Calculated properties

Crystal; Symmetry; System; Theory; Remark; Result
Ba2CuP2O8; C2/m; (001) surface, 13.2 Å film; PBEsol; not the ground state; E_vac − E_CBM 4.53 eV
CoNi2Cu3; Pm, monoclinic; -; HSE06; -; "density of electronic states g(E) within roughly 0.4 eV on either side of the Fermi level 0.288 states/eV per atom; degree of spin polarisation around EF -25.47 %; largest atomic spin magnetic moment 2.191 Bohr magnetons"